crystal	space group	system	method	result
Al3InSbAs3	P3m1, No. 156	-	DFT-PBEsol	transverse speed of sound in a polycrystal 2.678 km/s; elastic Debye temperature 301.4 K
In2Pt6N	Fm-3m, No. 225	-	AM05	density of states within about 0.2 eV of the Fermi level 0.652 states/eV per atom
BiMgRbBr6	P312, No. 149	-	DFT-HSE06	density 3.824 g/cm³; mean distance to the nearest neighbour 2.803 Å; lattice constant a 7.217 Å; lattice constant c 7.683 Å; mean distance from the Rb site to its 6 nearest neighbours 3.500 Å
RhLaH6	R-3m, No. 166	-	DFT-PBEsol	elastic Debye temperature 457.5 K
TaAsO5	P4/nmm, No. 129	-1.2% uniaxial strain along [110]	DFT-HSE06	volume 12.8 Å³/atom
LiMgN	P4_2/mmc, No. 131	-	vdW-DF3-opt1	volume 11.5 Å³/atom
VTaGe	Fmmm, No. 69	on the lattice of TaNbGe	DFT-r2SCAN	phonon-limited resistivity at 300 K 80.6 μΩ cm
Hg5CdS4Te2	P3m1, No. 156	+1% uniaxial strain along [11-20]	PET-MAD-S 1.6+D3(BJ) (machine-learned potential)	lowest optical phonon at the zone centre (negative if imaginary) 14.60 cm⁻¹
PbTe3	P4/mmm, No. 123	on the lattice of SnTe3	SCAN	calculated band gap 0.00 eV
Cu2Ga2SO3	Cm	-	DFT-HSE06	calculated band gap 1.28 eV
Ga3SbN3As	P3m1	on the lattice of Ga3AlN3As	DFT-r2SCAN	density of states within about 0.2 eV of the Fermi level 0.116 states/eV per atom
InGeI2Br	Cm, No. 8	-	r²SCAN+rVV10	volume 34.8 Å³/atom
selenium(IV) oxide (SeO2)	Fdd2, No. 43	-	DFT-HSE06	calculated band gap 3.77 eV
Mg2SiGeAs4	I-4, No. 82	-	DFT-PBEsol	lowest optical phonon at the zone centre (negative if imaginary) 67.02 cm⁻¹
CdInAsS	R3m	+0.75% uniaxial strain along [0001]	DFT-r2SCAN	volume 27.2 Å³/atom
CuIrMg4	I422, No. 97	at 7.5 GPa	r²SCAN+SOC	volume 16.5 Å³/atom